Within HSE06 on r2SCAN+rVV10 geometries, an unsupported 8-cation-layer (001) slab cleaved from ferroelectric o-ZrO2 (Pca21) (polarization along c, 1 OH⁻ adsorbed on the positive surface and 1 H⁺ on the negative surface per 27 Å² cell) (remark: not checked against measurements; sensitive to the arrangement of H; the k-mesh can miss a band edge) is found to have an IE (positive polar face) of 7.41 eV, a VBM depth below the vacuum level of the negative polar face of 7.18 eV, an E_vac − E_CBM at the positive polar face of 2.37 eV, an electron affinity χ of the negatively poled surface of 2.14 eV and a computed energy band gap (counting any surface states) of 5.05 eV.